Computed values

With r2SCAN, we obtain for SnGe2Si3N8 in Cc a static dielectric constant κ of 9.1.

Calculations on a neutral vacancy on the Ca sublattice (next to 4 Ca and 11 Ga) in Ga₅Ca₃ in P2₁/m (32-atom host supercell, Ga-rich regime) with SevenNet-0 (machine-learned potential) yield a ΔE_f of 0.36 eV.

Calculations on Ni₄Hf₄Si₅Ge₃ in Cm with r2SCAN yield an electronic density of states near the Fermi level (within about 0.4 eV) of 0.247 states/eV per atom, a highest Γ-point phonon frequency of the simulation cell of 514.3 1/cm and a HfNiSi₂–HfNiGe₂ mixing energy (Cmcm endmembers as reference) of 16.59 meV atom⁻¹.

Calculations on Ga at the B position in SrBa₂B₂O₆ in R3̄m (on 1 of 8 sublattice sites) with r2SCAN0 yield a computed maximum gap around the Fermi energy of 5.923 eV and a computed ε(lowest unoccupied) − ε(highest occupied) of 5.923 eV.

With r2SCAN, we obtain for N at the O position in La₂O in P4/mmm (on 1 of 8 sublattice sites) a unit-cell edge length a of 3.714 Å, a unit-cell parameter c of 5.059 Å, an average nearest-neighbor distance at the 6-coordinate dopant site of 2.571 Å and a change in average atomic volume of 0.777 %.

Calculations on a (110) thin film of Hf₄C₃N (t_film ≈ 11 Å, surface ∥ parent {100}_cubic) with HSEsol yield an electronic density of states near the Fermi level (within about 0.2 eV) of 0.124 states/eV per atom.

Calculations on a neutral Cd interstitial in CdSb2 in I4122 (24-atom cell, Cd-rich) with LDA (remark: doubtful: it includes the strain energy of another functional's geometry) yield a ΔE_f of 0.45 eV.

With AM05, we obtain for stannite-type HgCu₂SiTe₄ a computed ε(lowest unoccupied) − ε(highest occupied) of 0.020 eV.

Calculations on the (001) surface of Ba2ScO4 in I4/mmm (6.6 Å film) with AM05 (remark: doubtful: it includes the strain energy of another functional's geometry) yield a surface formation energy of 0.56 J/m².

Calculations on Ba2Ti3Se8 in C2/m with MACE-MPA-0 (machine-learned potential) (remark: without LO-TO splitting) yield a maximum zone-center phonon frequency (no LO-TO splitting) of 231 1/cm.

With r2SCAN, we obtain for ZnCd₂S₂Te in P3m1 a unit-cell edge length a of 4.183 Å and a unit-cell parameter c of 10.46 Å.

Calculations on Os₂SiGe in P2₁ with HSE06 yield a median photon energy of the optical transitions of 4.647 eV and an OsGe–OsSi mixing energy (P213 endmembers as reference) of 13.14 meV atom⁻¹.